compound & symmetry & case & method & remark & maximum distance from Na to its first-shell neighbors [Å] \\
\hline
Na$_{5}$AgAs$_{2}$S$_{8}$ & Pm, no. 6 & -0.75% strain applied along the [010] axis & r²SCAN & - & 2.803 \\
Na$_{2}$FeC$_{5}$N$_{6}$H$_{4}$O$_{3}$ & Pnnm, no. 58 & -3% (001) biaxial strain & GGA-PBEsol & doubtful & 2.489 \\